First-principles data

With our DFT code (PBE), we obtain for the type-B CoSi2/Si interface with 1/3 ML Al in plane 1 and a doping concentration of 1.5 × 10²⁰ cm⁻³ an electron Schottky barrier of 0.481 eV, a work of separation (WoS) of 2.76 J m⁻², a Fermi-level depth (in the slab's own bands) of 0.00 eV, a log10 of the n-type contact resistance-area product of -8.30 Ω cm² and a log₁₀ ρc (p-type) of -8.80 Ω cm². With our DFT code (LDA), we obtain for La on ZnSe-capped GaAs(110) (cap thickness: 2 atomic layers) an electron Schottky barrier of 0.776 eV and a work of separation (WoS) of 1.08 J m⁻². With our DFT code (PBE), we obtain for Ti on 3-plane BeTe on InP(110) an electron Schottky barrier of -0.0347 eV, a work of separation (WoS) of 1.03 J m⁻² and a Schottky pinning parameter S of 0.33. Calculations on Ti on 1-plane ZnSe on Ge(110) with our DFT code (LDA) yield an electron Schottky barrier of 1.08 eV. With PBEsol interface lineup with HSE06 bulk band edges including spin-orbit coupling, we obtain for Zr3Si5 on Si, 1/3 Al in plane 2, doped to 3 × 10²⁰ cm⁻³ an electron Schottky barrier of 0.438 eV. Calculations on Y3Si5 on Si, doped to 3 × 10²⁰ cm⁻³ with VASP (PBE) yield an electron Schottky barrier of 0.0514 eV, a Fermi-level depth (in the slab's own bands) of 0.00 eV and a log₁₀ ρc (p-type) of -8.48 Ω cm². Calculations on Pd/H/2-layer Si/GaAs(110) with our DFT code (r2SCAN) yield an electron Schottky barrier of 1.11 eV. With our DFT code (PBE), we obtain for Ca/BeSe(3 ML)/Si(110) an electron Schottky barrier of 0.453 eV, a base-10 logarithm of the density of mid-gap states of 13.18 per eV and cm² and a work of separation (WoS) of 1.36 J m⁻². With our DFT code (r2SCAN), we obtain for Ti on MgS-capped GaAs(110) (cap thickness: 3 atomic layers) an electron Schottky barrier of 0.988 eV. Calculations on Rh on 3-plane Si on GaP(110) with our DFT code (PBE) yield an electron Schottky barrier of 1.62 eV, a base-10 logarithm of the density of mid-gap states of 13.27 per eV and cm² and a work of separation (WoS) of 2.56 J m⁻². Calculations on Pt on GaAs(110) with our DFT code (r2SCAN) yield an electron Schottky barrier of 0.766 eV. In experiments on Pt on GaAs, the Schottky barrier for electrons is 0.94 eV (film, n-type epitaxial layer). With our DFT code (LDA), we obtain for Pt on BO2-ended BaZrO3 at +0% strain an electron Schottky barrier of 1.25 eV and a work of separation (WoS) of 2.39 J m⁻². With our DFT code (PBE), we obtain for Ir/BeTe(1 ML)/Si(110) an electron Schottky barrier of 0.760 eV, a work of separation (WoS) of 2.01 J m⁻² and a Schottky pinning parameter S of 0.17. With our DFT code (PBE), we obtain for Al on 3-plane ZnS on Si(110) an electron Schottky barrier of 1.00 eV, a base-10 logarithm of the density of mid-gap states of 12.94 per eV and cm² and a work of separation (WoS) of 1.11 J m⁻². With VASP (PBE), we obtain for the NiSi2–silicon junction (A orientation, doping density 3 × 10²⁰ per cm³) an electron Schottky barrier of 0.312 eV, a Fermi-level depth (in the slab's own bands) of 0.00 eV, a log10 of the n-type contact resistance-area product of -9.11 Ω cm² and a log₁₀ ρc (p-type) of -8.88 Ω cm². Calculations on titanium on (110)-oriented GaP capped with 1 atomic layers of silicon with our DFT code (PBE) yield an electron Schottky barrier of 1.31 eV, a base-10 logarithm of the density of mid-gap states of 14.09 per eV and cm² and a work of separation (WoS) of 2.74 J m⁻². With our DFT code (PBE), we obtain for Al/AlP(3 ML)/Ge(110) an electron Schottky barrier of 0.989 eV, a base-10 logarithm of the density of mid-gap states of 13.14 per eV and cm² and a work of separation (WoS) of 1.65 J m⁻². Calculations on Ag on BeTe-capped GaAs(110) (cap thickness: 3 atomic layers) with our DFT code (PBE) yield an electron Schottky barrier of 1.09 eV, a base-10 logarithm of the density of mid-gap states of 13.41 per eV and cm² and a work of separation (WoS) of 0.760 J m⁻². With our DFT code (PBE), we obtain for Ir on MgS-capped InP(110) (cap thickness: 3 atomic layers) an electron Schottky barrier of 0.957 eV, a base-10 logarithm of the density of mid-gap states of 12.20 per eV and cm² and a work of separation (WoS) of 1.23 J m⁻². Calculations on Ag/H/2-layer Si/GaP(110) with our DFT code (r2SCAN) yield an electron Schottky barrier of 0.894 eV. Calculations on Ir on ZnS-capped GaP(110) (cap thickness: 3 atomic layers) with our DFT code (PBE) yield an electron Schottky barrier of 1.40 eV, a work of separation (WoS) of 1.00 J m⁻² and a Schottky pinning parameter S of 0.20. Calculations on the Ca-first Sc3Si5/Si interface with 1/3 In in plane 2 and a doping concentration of 3 × 10²⁰ cm⁻³ with our DFT code (LDA) yield an electron Schottky barrier of 0.426 eV, a work of separation (WoS) of 2.51 J m⁻², a Fermi-level depth (in the slab's own bands) of 0.00 eV and a log₁₀ ρc (p-type) of -9.12 Ω cm². Calculations on platinum on (110)-oriented GaP capped with 3 atomic layers of silicon with our DFT code (PBE) yield an electron Schottky barrier of 1.52 eV, a base-10 logarithm of the density of mid-gap states of 13.61 per eV and cm² and a work of separation (WoS) of 2.12 J m⁻². Calculations on Pt on AlP-capped GaP(110) (cap thickness: 1 atomic layers) with our DFT code (PBE) yield an electron Schottky barrier of 1.47 eV, a work of separation (WoS) of 1.58 J m⁻² and a Schottky pinning parameter S of 0.11. With our DFT code (LDA), we obtain for Au on BeTe-capped GaP(110) (cap thickness: 2 atomic layers) an electron Schottky barrier of 1.87 eV, a base-10 logarithm of the density of mid-gap states of 13.48 per eV and cm², a work of separation (WoS) of 1.48 J m⁻² and a Schottky pinning parameter S of 0.31. Calculations on the Au electrode with a contact layer of Pt on −1%-strained, BO2-terminated BaZrO3 surface-modified with Ca with our DFT code (PBEsol) yield an electron Schottky barrier of 1.61 eV. Calculations on Ti on MgS-capped GaP(110) (cap thickness: 2 atomic layers) with our DFT code (LDA) yield an electron Schottky barrier of 1.78 eV, a base-10 logarithm of the density of mid-gap states of 13.05 per eV and cm² and a work of separation (WoS) of 1.53 J m⁻². Calculations on Ca on 3-plane ZnS on Ge(110) with our DFT code (r2SCAN) yield an electron Schottky barrier of 0.0509 eV.